Calculated properties

Q: What does PBEsol give for the close-packed steps (A and B in turn) on the (0001) surface of Ti in P63/mmc (unreconstructed, one layer high, from the vicinal (01-14) surface with terraces 5.0 Å wide, with two sorts of step in turn, for the Ti atom with 11 neighbours within 3.41 Å)?
A: The displacement u$_⊥$ from the bulk lattice site (normal to the vicinal plane, positive outwards) is -0.07 Å, the mean signed deviation of bond lengths from their bulk values is -0.7 % and the centroid of the occupied d-projected DOS with respect to E$_F$ is -1.20 eV.

Task: estimate the PBEsol result for an open step edge running parallel to [11$\bar{2}$] on N-terminated (111) terraces of cubic TiN in Fm$\bar{3}$m (unreconstructed single-layer step, from vicinal (243) with terrace width 8.9 Å, most stable edge termination in PBEsol at midpoint chemical potentials, its lowest-coordinated atom being 3-fold coordinated N, deficient by 1 N per period relative to the bulk and terraces, for the 5-fold coordinated N atom (2.53 Å cutoff)).
Answer: displacement u$_⊥$ from the bulk lattice site (normal to the vicinal plane, positive outwards) -0.09 Å and mean signed deviation of bond lengths from their bulk values -1.9 %

Task: estimate the r2SCAN result for hexagonal VSi$_2$ (10$\bar{1}$1) in P6$_2$22 (C40 structure, 16.7 Å slab, relaxed in the 1×1 cell, a corrugated cut whose sides interlock by 0.03 Å, with Si outermost on both sides, for the V atom 1.05 Å below the outermost atom) (remark: r2SCAN probably overstates the clean faces' magnetism).
Answer: z − z$_{bulk}$ (z along the outward surface normal) -0.03 Å, in-plane displacement from the bulk position 0.10 Å, q$_{Bader}$ 0.88 e and closest V-Si contact 2.44 Å

Q: What does r2SCAN+rVV10 give for rhombohedral Bi$_2$Te$_3$ (0001) in R$\bar{3}$m (tetradymite structure, 21.0 Å slab, relaxed in the 1×1 cell, cut between atomic planes 2.97 Å apart, with Te outermost on both sides, for the Bi atom 1.71 Å below the outermost atom)?
A: The z − z$_{bulk}$ (z along the outward surface normal) is 0.01 Å, the in-plane displacement from the bulk position is 0.00 Å, the q$_{Bader}$ is 0.78 e and the closest Bi-Te contact is 3.06 Å.

Task: estimate the r2SCAN result for cubic CoAl (1 1 0) in Pm$\bar{3}$m (topmost Al site, optimized 1×1 slab, 16.0 Å thick, cut between layers with spacing d = 1.99 Å, Co + Al termination at both top and bottom).
Answer: z − z$_{bulk}$ (z along the outward surface normal) 0.10 Å, in-plane displacement from the bulk position 0.00 Å, q$_{Bader}$ 1.54 e and closest Al-Co contact 2.449 Å

Task: estimate the r2SCAN+rVV10 result for hexagonal BN (10$\bar{1}$0) in P6$_3$/mmc (layered hexagonal structure, 17.3 Å slab, relaxed in the 1×1 cell, cut between atomic planes 1.44 Å apart, with B and N outermost on both sides, for the N atom 1.87 Å below the outermost atom) (remark: the clean faces are a reconstruction, which may need heat to form; may depend on the slab's thickness; the slab may have begun to change phase, so it may depend on the thickness).
Answer: z − z$_{bulk}$ (z along the outward surface normal) 0.00 Å, in-plane displacement from the bulk position 0.18 Å, q$_{Bader}$ -2.28 e and closest N-B contact 1.446 Å

Task: estimate the r2SCAN result for cubic AlN (1 1 1) in F$\bar{4}$3m (20.2 Å slab cleaved between layers 1.89 Å apart to expose Al and N on opposite faces, positions optimized in the 1×1 cell, aluminum lying 0.41 Å below the highest atom of the nitrogen face) (remark: may depend on the slab's thickness).
Answer: z − z$_{bulk}$ (z along the outward surface normal) 0.00 Å, in-plane displacement from the bulk position 0.00 Å, q$_{Bader}$ 2.41 e, closest Al-N contact 1.829 Å and local magnetic moment 0.02 Bohr magnetons

Task: estimate the r2SCAN result for hexagonal Ti$_2$AlC (0001) in P6$_3$/mmc (MAX-phase structure, 27.4 Å slab, relaxed in the 1×1 cell, cut between atomic planes 2.28 Å apart, with Ti outermost on one side and Al on the other, on the side cut with Ti outermost, for the C atom 1.10 Å below the outermost atom) (remark: r2SCAN probably overstates the clean faces' magnetism).
Answer: z − z$_{bulk}$ (z along the outward surface normal) 0.00 Å, in-plane displacement from the bulk position 0.00 Å, q$_{Bader}$ -2.16 e, closest C-Ti contact 2.081 Å and local magnetic moment 0.03 Bohr magnetons

Task: estimate the r2SCAN result for the (111) surface of BP in F-43m (18.3 Å slab, relaxed in the 1×1 cell, cut between atomic planes 1.96 Å apart, with B outermost on one side and P on the other, on the side cut with P outermost, for the B atom 0.55 Å below the outermost atom) (remark: may depend on the slab's thickness).
Answer: z − z$_{bulk}$ (z along the outward surface normal) 0.02 Å, in-plane displacement from the bulk position 0.00 Å, q$_{Bader}$ 0.54 e, closest B-P contact 1.93 Å and local magnetic moment 0.00 Bohr magnetons

Task: estimate the r2SCAN result for hexagonal MoP (10$\bar{1}$1) in P$\bar{6}$m2 (WC-type structure, relaxed 1×1 slab of 16.8 Å, cut between atomic planes spaced 1.75 Å, one face ending in Mo and the other in P, P-terminated face, Mo atom 0.53 Å deeper than the outermost atom) (remark: r2SCAN probably overstates the clean faces' magnetism).
Answer: z − z$_{bulk}$ (z along the outward surface normal) -0.12 Å, in-plane displacement from the bulk position 0.11 Å, q$_{Bader}$ 0.83 e, closest Mo-P contact 2.39 Å and local magnetic moment 0.44 Bohr magnetons

Task: estimate the PBEsol result for the surface step with line direction [1$\bar{1}$2] on the (110) plane of cubic Ir in Fm$\bar{3}$m (8-fold coordinated Ir atom (neighbors within 3.25 Å) on the stepped (7 5 $\bar{1}$) surface with 6.6 Å wide terraces and unreconstructed single-layer steps).
Answer: displacement u$_⊥$ from the bulk lattice site (normal to the vicinal plane, positive outwards) -0.09 Å, mean signed deviation of bond lengths from their bulk values -1.7 % and centroid of the occupied d-projected DOS with respect to E$_F$ -3.12 eV

Task: estimate the PBEsol result for a kink in the A step (close-packed, with a square microfacet) on the (111) surface of Pt in Fm-3m (unreconstructed, from the vicinal (659) surface with kinks 9.7 Å apart and terraces 9.1 Å wide, mean over the Pt atoms with 10 neighbours within 3.32 Å).
Answer: displacement u$_⊥$ from the bulk lattice site (normal to the vicinal plane, positive outwards) 0.17 Å, mean signed deviation of bond lengths from their bulk values 0.7 % and centroid of the occupied d-projected DOS with respect to E$_F$ -2.84 eV